DFT results

compound  symmetry  case  theory  result
LiLuSTe  No. 156  -  HSE06  formation enthalpy -1.72 eV atom⁻¹
Mg-Sc-Ag compound Mg4Sc3Ag  No. 123  Hf substituting for Sc (14-fold site), 1 of 12 replaced  r2SCAN+D3(BJ)-ATM  substitutional energy 0.59 eV
Fe-Ni compound Fe3Ni  No. 166  -  HSE06  mean density of states in a window of roughly ±0.2 eV centred on EF 0.349 states/eV per atom; spin polarisation in the vicinity of the Fermi level -37.17 %; max. atomic spin moment ms 3.065 μ_B
Ti-Fe-Ir-Ga compound TiFeIrGa  No. 216  (110) facet, d_slab = 4.2 Å  vdW-DF2  workfunction 4.68 eV